According to SCAN, SnIn<sub>2</sub> (space group Fm-3m, No. 225) (at the lattice parameters of In<sub>2</sub>Ge) (remark: doubtful) has a density of electronic states g(E) within roughly 0.2 eV on either side of the Fermi level of 0.185 states/eV per atom.

At the r2SCAN meta-GGA level, LaCe2In2 (space group Imm2) (+1.6% uniaxial strain along [100]) shows a density of electronic states g(E) within roughly 0.2 eV on either side of the Fermi level of 1.133 states/eV per atom, a spin polarization ratio near the Fermi energy of 51.29 % and a maximum site-projected spin moment of 0.936 Bohr magnetons.

According to vdW-DF2, BiInCu<sub>3</sub>Ni (space group P3m1, No. 156) has a density of electronic states g(E) within roughly 0.2 eV on either side of the Fermi level of 0.418 states/eV per atom.

At the MS-PBEl level, Pb<sub>4</sub>Au<sub>3</sub>SrBaAs (space group Pmm2, No. 25) shows a density of electronic states g(E) within roughly 0.2 eV on either side of the Fermi level of 0.470 states/eV per atom.

At the HSE06 hybrid DFT level, Al<sub>4</sub>NiPt<sub>4</sub>Ru (space group Amm2, No. 38) shows a density of electronic states g(E) within roughly 0.2 eV on either side of the Fermi level of 0.306 states/eV per atom, a spin polarization ratio near the Fermi energy of -14.46 % and a maximum site-projected spin moment of 0.705 Bohr magnetons.

According to AM05, Sc<sub>2</sub>AsSb (space group P6<sub>3</sub>/mmc, No. 194) has a density of electronic states g(E) within roughly 0.2 eV on either side of the Fermi level of 0.280 states/eV per atom.

According to r2SCAN meta-GGA, Co<sub>3</sub>Cr<sub>2</sub> (space group I4/mmm, No. 139) has a density of electronic states g(E) within roughly 0.2 eV on either side of the Fermi level of 0.928 states/eV per atom.

At the r2SCAN meta-GGA level, LaCaSe<sub>2</sub> (space group P4/mmm, No. 123) shows a density of electronic states g(E) within roughly 0.2 eV on either side of the Fermi level of 0.349 states/eV per atom and a mean Fermi speed of 6.983 10⁵ m/s.

According to HSE06 hybrid DFT, Co<sub>5</sub>Ta (space group C2/m, No. 12) has a density of electronic states g(E) within roughly 0.2 eV on either side of the Fermi level of 0.269 states/eV per atom, a spin polarization ratio near the Fermi energy of 47.22 % and a maximum site-projected spin moment of 2.202 Bohr magnetons.

At the r2SCAN meta-GGA level, HgCdSn<sub>2</sub>Te<sub>4</sub> (space group P2/m, No. 10) shows a density of electronic states g(E) within roughly 0.2 eV on either side of the Fermi level of 0.245 states/eV per atom.

At the DFT-LDA level, NpCuAsO (space group P4/nmm) shows a density of electronic states g(E) within roughly 0.2 eV on either side of the Fermi level of 1.448 states/eV per atom, a spin polarization ratio near the Fermi energy of 94.46 % and a maximum site-projected spin moment of 3.211 Bohr magnetons.

According to r2SCAN meta-GGA, CuTiB (space group P-3m1, No. 164) ((0001) biaxial strain, ε = +3%) (remark: doubtful: the average over energy may be far from the value at the Fermi level itself, and can even change the other way) has a density of electronic states g(E) within roughly 0.2 eV on either side of the Fermi level of 0.399 states/eV per atom.

According to WC, Co<sub>2</sub>NbTiSi<sub>4</sub> (space group P-4m2, No. 115) (remark: doubtful: the average over energy may be far from the value at the Fermi level itself, and can even change the other way) has a density of electronic states g(E) within roughly 0.2 eV on either side of the Fermi level of 0.724 states/eV per atom.

At the DFT-LDA level, Al<sub>2</sub>Ni (space group Fm-3m, No. 225) (at the lattice parameters of NiSi<sub>2</sub>) shows a density of electronic states g(E) within roughly 0.2 eV on either side of the Fermi level of 0.383 states/eV per atom, a mean Fermi speed of 9.589 10⁵ m/s and a maximum site-projected spin moment of 0.000 Bohr magnetons.

According to PBEsol+SOC, FeRuBa<sub>2</sub>S<sub>6</sub> (space group Fm-3m, No. 225) has a density of electronic states g(E) within roughly 0.2 eV on either side of the Fermi level of 0.932 states/eV per atom, a maximum site-projected spin moment of 2.822 Bohr magnetons and a maximum absolute local orbital moment of 0.049 Bohr magnetons.

At the OFR2 level, Ga<sub>2</sub>Ni<sub>2</sub>Sr (space group Fddd, No. 70) shows a density of electronic states g(E) within roughly 0.2 eV on either side of the Fermi level of 0.569 states/eV per atom.